Computed values

- reaction Si2H6* → 2 SiH3* on Co/Si-terminated CoSi(100) precovered with 2.6 acac per nm², 1.56 nm² cell, acac: acetylacetonate: rev-vdW-DF2 (remark: this method missed its lab check on clean surfaces' barriers; the surface itself rearranges; the layer rearranges into a higher form than its reference, and a lower one may exist; it may split as it lands; the barrier may be too high, as the path starts above the reactants' lowest state) transition-state energy relative to the adsorbed reactant 1.26 eV
- amorphous oxide with a metal composition of In:Ga:Zn = 3:2:1, In atom (bonded to 6 O; to 5 O without the defect; 3.72 Å from the defect) at an O vacancy holding one H (charge -1; as H on metal; the missing O was bonded to 1 In, 2 Ga and 1 Zn; nearest metals Ga at 1.8 Å, In at 1.9 Å, Ga at 2.3 Å, Zn at 2.3 Å and Ga at 3.5 Å): HSE06 on r²SCAN geometries (remark: such values missed their lab check, which had only other elements; a learned potential made the glass; metals trap two of the electrons, and in HSE06 such forms are almost never as stable as charge +1) ¹¹⁵In quadrupole coupling C_Q (eQV_zz/h) 330 MHz